{"compound": "amorphous-phase InGaZnO4", "system": "O atom (neighbours Ga at 1.90 Å (which has 4 O), Zn at 1.93 Å (3 O), Zn at 2.14 Å (4 O), In at 2.19 Å (5 O)), quenched structure 1, no defects, broadening of 1 eV, energy axis shifted so the ZnO peak matches experiment", "method": "r²SCAN with half a core hole", "remark": "such values missed their lab check; a learned potential made the glass", "photon energy at which the O K-edge absorption cross section first reaches 0.25 Mb [eV]": 532.45, "O K-edge absorption centroid position in the 528–548 eV window [eV]": 538.85, "O K-edge XANES peak energy (peak 1 of 3) [eV]": 535.0, "energy of the 2nd of 3 peaks in the O K-edge XANES [eV]": 540.9, "photon energy at the 3rd of 3 O K-edge absorption maxima [eV]": 544.1}
{"compound": "OC(O)CFO/Ir(100)", "method": "rev-vdW-DF2", "remark": "this method missed its lab check", "E_form using H2O, CH4, HF and H2 gases as references [eV]": 3.75}
{"compound": "(-111)-oriented monoclinic HfO2 with a hydroxylated surface holding 2.3 terminal OH, 2.3 bridged OH and 2.3 H2O per square nanometre", "system": "surface Hf atom (bonded to 6 O, and to N of the adsorbate; 2.0 Å below the adsorbate-free surface's top heavy atom) beside intact adsorbed aniline, areal coverage of 0.76 per square nanometer", "method": "r²SCAN ΔSCF on r²SCAN+rVV10 geometries", "remark": "its lab check passed, but had no case like this; less sure for a transition metal in a compound", "Hf 4f7/2 core-level shift with respect to the substrate line [eV]": 0.18, "initial-state contribution to the Hf 4f7/2 core-level shift relative to the substrate peak [eV]": 0.15, "screening component of the substrate-referenced hafnium 4f7/2 binding-energy shift [eV]": 0.03}
{"compound": "amorphous In2O3", "system": "H atom (of a hydroxyl; nearest O at 0.985 and 1.82 Å; its O has In at 2.27 Å (which has 5 O), In at 2.30 Å (4 O), In at 2.31 Å (5 O)) at an O vacancy holding two H (charge +2; as one H on metal and a hydroxyl; the missing O was bonded to 3 In; nearest metals In at 2.2 Å, In at 2.3 Å, In at 2.4 Å, In at 3.2 Å and In at 3.2 Å)", "method": "HSE06 on r²SCAN geometries", "remark": "such values missed their lab check, which had only other elements; a learned potential made the glass", "nuclear quadrupole coupling constant C_Q of ²H [MHz]": 0.231, "asymmetry parameter of the nuclear quadrupole interaction": 0.06}
{"compound": "a-SiO2 with F coverage of 4.1 nm⁻²", "system": "C atom (bonded to 3 H and N; one of 3 alike) of intact adsorbed NMe3, areal coverage of 0.69 per square nanometer", "method": "r²SCAN ΔSCF on r²SCAN+rVV10 geometries", "remark": "its lab check passed, but had no case like this; one small patch, and a learned potential made the glass; the surface is metastable, as it has a lower form", "EB(C 1s) (adsorbate-free surface E_vac = 0, calibrated to one experimental line) [eV]": 292.30}
{"compound": "single Al adatom on the Ni(100) surface", "method": "transition-state theory on r²SCAN+rVV10 with RPBE's prefactor", "remark": "this method missed its lab check on barriers", "single-path hopping rate in the most favorable direction at 25 °C [s⁻¹]": 24, "single-path hopping rate in the most favorable direction at 100 °C [s⁻¹]": 4900, "single-path hopping rate in the most favorable direction at 250 °C [s⁻¹]": 2.1e+06, "single-path hopping rate in the most favorable direction at 400 °C [s⁻¹]": 5.9e+07}
{"compound": "reaction MoCp2Cl2* + Zn* → MoCp2Cl* + ZnCl* on Mo(110)", "method": "harmonic transition-state theory on optB88-vdW//rev-vdW-DF2", "remark": "the same calculation in rev-vdW-DF2 missed its lab check on barriers; the barrier may be far too high, as the path may not begin at the reactant's lowest pose; DFT didn't follow the whole path", "log₁₀(k1/s⁻¹), forward step, per site with θ = 1 for each adsorbed reactant, T = 200 °C": -4.7, "log₁₀(k1/s⁻¹), forward step, per site with θ = 1 for each adsorbed reactant, T = 300 °C": -1.6, "log₁₀(k1/s⁻¹), forward step, per site with θ = 1 for each adsorbed reactant, T = 400 °C": 0.6}
{"compound": "fully strained Al0.25Ga0.75N on (0001) GaN", "system": "Ga atom (bonded to 3 N at 1.86 to 1.87 Å; 2.4 Å from the defect's centre; 0.8 Å into the Al0.25Ga0.75N from the interface at the N face (000-1) of GaN) at an N vacancy (charge +3; 1.6 Å into the Al0.25Ga0.75N from the interface at the N face (000-1) of GaN) in a stack", "method": "HSE06 ΔSCF", "remark": "atoms' shifts narrowly missed their lab check; one small model of the interface; the alloy is an ordered stand-in; includes this model's interface dipole", "ΔEB(Ga 2p) with respect to the mean EB inside the GaN without the defect [eV]": 1.95}
{"compound": "In-Zn-O in the amorphous phase (In:Zn at. ratio 2:1)", "system": "In atom (bonded to 5 O; to 6 O without the defect; 3.03 Å from the defect) at an O vacancy holding two H (charge 0; as two H on metals; the missing O was bonded to 4 In; nearest metals In at 1.7 Å, In at 2.4 Å, In at 2.4 Å, In at 2.8 Å and Zn at 3.7 Å)", "method": "LAK on r²SCAN geometries", "remark": "such values missed their lab check, which had only other elements; a learned potential made the glass; includes a lasting rearrangement of the glass; the sign means little, as η is near 1", "¹¹⁵In NQCC (C_Q) [MHz]": -180}
{"compound": "nitrided SiO2 on the polar faces of 4H-SiC", "system": "Si atom (bonded to 1 H at 1.48 Å and 3 C at 1.87 to 1.90 Å; bonded to the added H; 0.7 Å into the 4H-SiC from the interface at the Si face (0001) of 4H-SiC) at an O vacancy with added 2 H (charge 0; 1.3 Å into the amorphous SiO2 from the interface at the Si face (0001) of 4H-SiC) in a stack", "method": "PBEsol ΔSCF on HSE06 geometries", "remark": "atoms' shifts narrowly missed their lab check; one small model of the interface; the frozen core made Si's shifts 12% too large in test molecules", "Si 2p chemical shift relative to the same atom in the absence of the defect [eV]": -0.56, "Si 2p initial-state shift referenced to the same atom without the defect [eV]": -0.47, "final-state component of the Si 2p CLS vs. the same atom in the defect-free cell [eV]": -0.09}
{"compound": "reaction ScCp2Cl* → ScCp2* + Cl* on Sc/Si-terminated ScSi(010) (axes c < a < b)", "method": "rev-vdW-DF2", "remark": "this method puts whole depositions too far uphill", "ΔEr (each adsorbed species calculated separately) [eV]": -0.10}
{"compound": "HiPr-amd adsorbed on Al-terminated NiAl(100)", "system": "HiPr-amd: N,N'-diisopropylacetamidine", "method": "rev-vdW-DF2", "ΔZPE of adsorption [eV]": 0.03, "q_ads (Bader) [e]": -1.74, "ΔΦ (after minus before adsorption) at one adsorbate per 1.49 nm² [eV]": -0.95, "harmonic ν_max of the adsorbate [cm⁻¹]": 3271}
{"compound": "amorphous Ga-Zn oxide (Ga:Zn = 2:1)", "system": "O atom (neighbours Ga at 1.87 Å (which has 4 O), Ga at 1.87 Å (4 O), Ga at 2.07 Å (3 O); 3.14 Å from the defect) at an O vacancy (charge 0; the missing O was bonded to 3 Ga; nearest metals Ga at 1.4 Å, Ga at 1.5 Å, Ga at 2.8 Å, Ga at 3.4 Å and Ga at 3.6 Å)", "method": "HSE06 ΔSCF on r²SCAN geometries", "remark": "not checked against measurements; a learned potential made the glass; includes a lasting rearrangement of the glass", "O 1s core-level binding energy shift relative to the O average in the defect-free film [eV]": -0.07}
{"compound": "elementary step HCN* → CN* + H* on the Si-terminated (110) surface of Mo3Si at a preadsorbed Si coverage of 17.7 nm⁻²", "system": "supercell area of 1.35 nm²", "method": "optB88-vdW//rev-vdW-DF2", "remark": "the same calculation in rev-vdW-DF2 missed its lab check on clean surfaces' barriers; the surface itself rearranges; the search may have missed a lower arrangement of the layer; the saddle is mainly another motion than the bond's breaking", "activation barrier relative to the adsorbed reactant [eV]": 1.49, "apparent activation energy relative to the gas-phase reactant [eV]": 0.05}
{"compound": "bare monoclinic ZrO2(-111) substrate", "system": "ordered monolayer of the sulfonic acid C6H6O3S (R-SO3H → RSO3* + H*, R = phenyl, H* on a surface anion), coverage 4.51 molecules nm⁻², 2 per surface cell", "method": "r²SCAN+rVV10 on rev-vdW-DF2 geometries", "remark": "this kind of calculation missed its lab check; such changes were mostly too negative", "work function shift ΔΦ on coating (vacuum-level step, excluding band bending) [eV]": -1.32}
{"compound": "Ti(CH3)Cl3 + HCOOH → Ti(HCOO)Cl3 + CH4 (gas-phase protonolysis)", "method": "transition-state theory with Eckart tunneling on CCSD(T)//ωB97X-D3(BJ)", "remark": "the same calculation in ωB97M-V missed its lab check on rates; its basis overbinds saddles with such heavy atoms, so the barrier is probably too low", "decadic logarithm of the reaction rate constant in cm³ per molecule per second at 100 °C in the high-pressure limit": -19.1, "decadic logarithm of the reaction rate constant in cm³ per molecule per second at 200 °C in the high-pressure limit": -18.3, "decadic logarithm of the reaction rate constant in cm³ per molecule per second at 300 °C in the high-pressure limit": -17.8, "decadic logarithm of the reaction rate constant in cm³ per molecule per second at 400 °C in the high-pressure limit": -17.4}
{"compound": "(100) slab of the tetragonal P42/nmc polymorph of ZrO2 between short-circuited Rh(110) capacitor plates", "system": "single-domain abrupt model, 8 cation planes, clamped to the polar phase's lattice, pseudocubic indices, fourfold axis in-plane along the polar phase's long axis, fcc Rh strained to the film", "method": "HSE06 band edges on the r²SCAN+rVV10 line-up", "remark": "this method missed its lab check", "n-type Schottky barrier height ΦBn (mean of the two interfaces) [eV]": 2.21, "hole barrier height averaged over both interfaces [eV]": 3.54}
{"compound": "ZnSe (F-43m) with Cu on 6.25% of the Zn sites (1.4×10²¹ cm⁻³)", "system": "periodic array of neutral dopants, at the undoped r2SCAN lattice, no spin-orbit coupling", "method": "HSE06 on r²SCAN geometries", "remark": "this method missed its lab check", "calculated carrier-induced bandgap shift at matched hole density (undoped host, uniform neutralising background) [eV]": 0.000, "optical gap widening in a charged cell of the undoped host with as many holes and a uniform negative background [eV]": 0.448, "optical effective mass m*_opt of the dopant-free host with as many holes and a uniform neutralizing background [m₀]": 0.691, "unscreened plasmon energy of the undoped host at matched hole density in a homogeneous neutralizing background [eV]": 1.66}
{"compound": "atomically adsorbed hydrogen on Br-covered TaSi2(10-12) (Si-terminated, initial Br coverage 7.9 per nm²)", "system": "supercell area of 1.53 nm²", "method": "RPBE//rev-vdW-DF2", "remark": "the same calculation in rev-vdW-DF2 missed its lab check on clean surfaces; the surface itself rearranges; the layer has a lower arrangement that the search missed; may include a further rebuilding of the surface", "formation energy referenced to gas-phase H2 [eV]": -0.08, "change in adsorption energy relative to the clean surface (positive = weaker binding) [eV]": 0.14}
{"compound": "adsorbed W(CO)6 on β-Ga2O3(010) after fluorination to 2.9 terminal plus 8.7 bridging F per nm²", "system": "0.73 intact molecules per nm²", "method": "ωB97M-V//r²SCAN+rVV10", "remark": "not checked against measurements; the surface is metastable, as it has a lower form", "adsorption energy, defined as E(adsorbate/surface) − E(surface) − E(free adsorbate) [eV]": -1.10}
{"compound": "Ru(Me-amd)2(CO)2 adsorbed on Al-terminated RuAl(100) precovered with 1.9 CH3CH(CH2)CH3 per nm²", "system": "1.61 nm² cell, Me-amd: N,N'-dimethylacetamidinate", "method": "optB88-vdW//rev-vdW-DF2", "remark": "the same calculation in rev-vdW-DF2 missed its lab check on clean surfaces", "energy of adsorption (negative = exothermic) [eV]": -2.92, "change in adsorption energy relative to the clean surface (positive = weaker binding) [eV]": -0.49}
{"compound": "trigonal Ta2C", "space_group": "P-3m1, #164", "system": "Ta-site Li, Δμi ≤ 0 and vacancy E_f ≥ 0 as the only bounds on the rich limits, no limits from other compounds", "method": "r2SCAN", "remark": "not checked against measurements", "solution energy of Li under Ta-rich conditions, relative to bulk Li [eV]": 2.92, "solution energy of Li under C-rich conditions, relative to bulk Li [eV]": 1.83}
{"compound": "diamond cubic Si", "space_group": "Fd-3m", "system": "Au on Si's site next to interstitial Na, net spin 1 μB at charge +1 and 0 μB at charge 0", "method": "DD-r²SCAN + one-dimensional multiphonon theory with HSE06 coupling", "remark": "the spin is unsure; from an extrapolated curve; such values missed their lab check badly, and real capture can be far faster", "σp (direct multiphonon, 300 K, q = 0) [cm²]": 5e-15}
{"compound": "an O vacancy with added H near the interface of amorphous HfO2 on monolayer MoS2", "system": "1.1 Å into the amorphous HfO2 from interface 1", "method": "HSE06+D3(BJ)", "remark": "one site in one model; the passivant doesn't stay bonded at the defect", "net spin moment, q = +2 [μB]": 1, "nearest-neighbor distance of the H atom, to S, charge state +2 [Å]": 1.347, "intrinsic atomic orbital (IAO) partial charge of H in charge state +2 [e]": 0.12, "maximum on-site spin moment from Hirshfeld partitioning, on Mo, charge state +2 [μB]": 0.34}
{"compound": "amorphous HfO2 on amorphous In2O3", "system": "O atom (bonded to 3 Hf at 2.06 to 2.40 Å; 1.9 Å from the defect's centre; 1.6 Å into the amorphous HfO2 from the interface) at an O vacancy (charge +2; at the interface) in a stack", "method": "PBEsol ΔSCF on HSE06 geometries", "remark": "atoms' shifts narrowly missed their lab check; one small model of the interface; includes a wider rearrangement of the stack; includes this model's interface dipole", "O 1s core-level shift with respect to the mean binding energy in the interior of a-In2O3 without the defect [eV]": 0.58, "ΔE_init(O 1s) relative to the mean binding energy inside defect-free a-In2O3 [eV]": 0.26, "final-state shift ΔEFS(O 1s) vs. the mean line inside a-In2O3 without the defect [eV]": 0.32}
{"compound": "the gas-phase dissociative electron attachment e⁻ + ScPhCl2 → ScCl2 + Ph⁻", "method": "ωB97M-V//ωB97X-D3(BJ)", "remark": "not checked against measurements; unsure, as CCSD(T) disagrees", "thermochemical reaction threshold ΔE(0 K) [eV]": 2.30}
{"compound": "alpha-Al2O3", "space_group": "R-3c, #167", "system": "Al-site Bi, charge -1, spin 1/2, about C3 symmetry, nucleus: Bi with 3 O at 2.14 Å, part of the defect and with the most spin", "method": "DD-PBE0 on HSE06 geometries", "remark": "the isotropic part lacks core polarization", "²⁰⁹Bi isotropic hyperfine coupling constant A_iso [MHz]": -1303, "anisotropic ²⁰⁹Bi hyperfine constant b (A∥ = a + 2b) [MHz]": 969}
{"compound": "inward diffusion of F at the Al-terminated θ-CuAl2(001) surface", "system": "1.4 F atoms/nm², from its most stable site up to 2.15 Å deep to that 2.15 to 5 Å deep", "method": "BEEF-vdW on rescaled rev-vdW-DF2 geometries", "remark": "not checked against measurements", "overall classical barrier height (ZPE excluded) [eV]": 0.48}
{"compound": "amorphous InGaZnO_x (In/Ga/Zn molar ratio 2/3/1)", "system": "O atom (bonded to 3 Ga and 1 Zn; 3.26 Å from the defect) at an O vacancy (charge +2; the missing O was bonded to 1 In, 1 Ga and 1 Zn; nearest metals Zn at 1.7 Å, Ga at 1.9 Å, In at 2.3 Å, Ga at 3.5 Å and Ga at 3.8 Å)", "method": "LAK on r²SCAN geometries", "remark": "such values missed their lab check; a learned potential made the glass; the sign means little, as η is near 1", "oxygen-17 quadrupolar coupling C_Q [MHz]": -3.17}
{"compound": "OH⁻-mediated Ge–Si bond scission in the SiGe model cluster Ge(SiH3)(OH)2-SiH3 in water", "system": "2 added explicit waters, c(etchant) = 1 mol/L, along the associative path", "method": "PBE0-D3(BJ)/SMD//B3LYP-D4", "remark": "this method missed its lab check", "Gibbs free energy of the product complex relative to the separated reactants at 25 °C [kJ/mol]": -15.0}
{"compound": "the aqueous half-reaction [NiF4(H2O)2]⁻ + e⁻ ⇌ [NiF4(H2O)2]²⁻", "method": "LC-ωPBE-D3(BJ)/SMD//B3LYP-D4 with no outer waters and a literature proton hydration energy", "remark": "the same calculation in ωB97M-V/SMD missed its lab check; the method's mean absolute error on like measurements is 0.44 V; a species may have a lower form", "standard reduction potential vs. SHE [V]": 1.37}
{"compound": "clean (110) surface of GaP", "system": "etch step *GaCl + HCl(g) → *GaCl-Cl + H (on 1 P), where Cl is shared with Ga (HCl splitting its H-Cl bond; once the site has reacted with 1 HCl), 1.25 nm² supercell", "method": "HSE06-D3(BJ)//r²SCAN+rVV10", "remark": "not checked against measurements; a higher saddle may lie on the way; the saddle covers only a later part of the step; the saddle covers only part of the step", "activation barrier in the reverse direction [eV]": 0.02}